## bismuth chromium oxide (BiCrO4) (Cmmm)
r2SCAN+U results
electrons per atom (filled shells, Bi 6s): 1.0
band centre from the valence band top (filled shells, Bi 6s): -10.07 eV
electrons per atom (filled shells, Bi 6p): 1.1
band centre from the valence band top (filled shells, Bi 6p): -5.34 eV
electrons per atom (filled shells, Cr 3d): 4.0
band centre from the valence band top (filled shells, Cr 3d): -2.47 eV

## Ce2Br5F2 (Cmmm)
r2SCAN+U results
mean Bader basin volume (Ce): 18.6 Å³
mean Bader basin volume (Br): 39.5 Å³
mean Bader basin volume (F): 18.0 Å³